| Crystal | System | Functional | Remark | Result |
|---|---|---|---|---|
| wz-AlN with a cation-site Gd concentration of 33.3% | (0001) film at -2% biaxial strain, one quasi-random Al32Gd16N48 cell | r²SCAN | the same calculation in r2SCAN+rVV10 missed its lab check | high-frequency relative permittivity ε<sub>∞</sub> perpendicular to c 5.42; electronic dielectric constant along [0001] 5.47 |
| product complex for the gas-phase ligand-exchange reaction InCl<sub>3</sub> + Zn(C<sub>2</sub>H<sub>5</sub>)<sub>2</sub> → In(C<sub>2</sub>H<sub>5</sub>)Cl<sub>2</sub> + Zn(C<sub>2</sub>H<sub>5</sub>)Cl | singlet | ωB97X-D3(BJ) | - | entropy relative to the separated reactants at 298 K and 1 bar -156.6 J/(mol K); d(Cl–Zn) of the additional bond between the reactants 2.34 Å; MBO(Cl–Zn) for the additional bond between reactants 1 and 2 0.55; Hirshfeld group charge Q of the atoms originating from the first reactant -0.17 e |
| amorphous InGaZnO<sub>4</sub> with a low mass density of 5.24 g cm⁻³ | O atom (bonded to 2 In and 1 Zn; 3.68 Å from the defect) at an O vacancy holding two H (charge 0; as two H on metals; the missing O was bonded to 2 Ga and 2 Zn; nearest metals Ga at 1.8 Å, Zn at 2.1 Å, Ga at 2.7 Å, Zn at 2.7 Å and Zn at 3.6 Å) | LAK on r2SCAN geometries | such values missed their lab check; a learned potential made the glass; includes a lasting rearrangement of the glass | ¹⁷O quadrupole coupling C_Q (eQV_zz/h) 3.09 MHz |
| amorphous Al<sub>2</sub>O<sub>3</sub> with a surface OH density of 7.2 nm⁻² | C atom (bonded to 3 H and C) of intact adsorbed butanal, coverage 0.90 per nm² | r2SCAN ΔSCF on r2SCAN+rVV10 geometries | one small patch, and a learned potential made the glass; the surface is metastable, as it has a lower form | C 1s BE (vs. E<sub>vac</sub> of the adsorbate-free surface, one-point calibration to experiment) 290.66 eV |